Calculated properties

1. (110)-oriented tetragonal Ca5Mg4Y surface (P4/mmm), 5.5 Å film: DFT (PBEsol) (remark: doubtful) density of states within about 0.2 eV of the Fermi energy 1.085 states/eV per atom
2. tetragonal MnBi2S4 (I41/amd), silver replacing manganese (Ag_Mn), 1 in 4: DFT-LDA total spin moment per cell 4 μ_B, maximum atom-resolved spin moment 4.386 μ_B
3. trigonal In5GaTeSe5 (P3m1), germanium replacing gallium (Ge_Ga), 1 in 4: HISS calculated electronic gap between occupied and empty levels 0.000 eV
4. tetragonal Hg2SiS4 (I-4), aluminum replacing mercury (Al_Hg) (site 2 of 2), 1 in 10: r2SCAN meta-GGA lattice parameter a 5.550 Å, cell length c 10.57 Å, mean dopant–neighbour distance over the 4 closest atoms 2.290 Å, relative variation of the volume per atom -0.238 %
5. rhombohedral CsScS2 (R-3m), lead replacing scandium (Pb_Sc), 1 in 7: r2SCAN meta-GGA calculated largest eigenvalue gap in the neighborhood of the Fermi level 1.504 eV, calculated electronic gap between occupied and empty levels 0.146 eV
6. Nb (Im-3m), Pt substituting for Nb, 1 in 32: DFT (PBEsol) energy of substitution -1.80 eV
7. AuTlSb (Pna21): DFT (PBEsol) E_f -0.08 eV atom⁻¹
8. (100)-oriented tetragonal Zr2TaGe2 surface (P4/mbm), 10.4 Å film: HISS electron work function 3.80 eV
9. tetragonal V5W2Cr (I4/mmm): r2SCAN meta-GGA lattice parameter a 4.269 Å, cell length c 11.95 Å, density ρ 10.29 g/cm³, average nearest-neighbor distance 2.587 Å, separation of the closest pair of atoms 2.574 Å
10. tetragonal CaPtPdGa2 (I-4m2), tin replacing gallium (Sn_Ga), 1 in 10: optB86b-vdW (remark: doubtful: it includes the strain energy of another functional's geometry) energy of substitution 0.45 eV
11. tetragonal WTiK2N4 (I-4), neutral Ti-on-K antisite defect (site 1 of 2), 40-atom cell: HSE06 hybrid DFT calculated electronic gap between occupied and empty levels 0.000 eV, total spin moment per cell 3 μ_B, maximum atom-resolved spin moment 1.663 μ_B
12. Sb6S4Se2Te3, neutral Sb vacancy (site 5 of 6) in a sheet, 30-atom cell: HSE06 hybrid DFT calculated largest eigenvalue gap in the neighborhood of the Fermi level 0.579 eV, calculated electronic gap between occupied and empty levels 0.000 eV
13. Sc3Co2Pd (P4/mmm), (110) surface, 6.7 Å film: BEEF-vdW (remark: doubtful) density of states within about 0.2 eV of the Fermi energy 0.812 states/eV per atom
14. monoclinic V2CdBr6 (C2/m): r2SCAN+D3(BJ) (remark: not the ground state) me* 0.45 m₀
15. (101)-oriented tetragonal Nb4GaGe surface (P4/mcc), 6.0 Å film: HSE06 hybrid DFT calculated electronic band gap 0.00 eV
16. wolframite-type gallium tantalate, selenium replacing gallium (Se_Ga), 1 in 4: BEEF-vdW total spin moment per cell 0.999 μ_B
17. Cd2SeTe (Cm), (010) surface, 11.1 Å film: MS-B86bl ionisation energy 5.40 eV
18. YZn2Ga2 (P4/nmm), (100) surface, 4.1 Å film: r2SCAN+SOC electron work function 4.02 eV
19. (100)-oriented tetragonal TaW4Mo4 surface (I4/mmm), 18.9 Å film: DFT (PBEsol) density of states within about 0.2 eV of the Fermi energy 0.762 states/eV per atom
20. (110)-oriented tetragonal YNpSb2 surface (P4/mmm), 6.1 Å film: DFT (PBEsol) electron work function 4.17 eV
21. Sb8Te3 (R-3m), Nb substituting for Sb (site 2 of 4), 12.5% Nb: rVV10 density of states within about 0.4 eV of the Fermi energy 0.576 states/eV per atom
22. (010)-oriented monoclinic Y2ZnSn surface (P21/m), 8.4 Å film: r2SCAN+rVV10 density of states within about 0.2 eV of the Fermi energy 0.864 states/eV per atom
23. orthorhombic CuCo6Pd (Amm2): BEEF-vdW density of states within about 0.4 eV of the Fermi energy 0.953 states/eV per atom, spin polarisation in the vicinity of the Fermi level -70.69 %, maximum atom-resolved spin moment 1.741 μ_B
24. (100)-oriented tetragonal LaScTiIr2 surface (I-4m2), 8.5 Å film: DFT (PBEsol) density of states within about 0.2 eV of the Fermi energy 0.972 states/eV per atom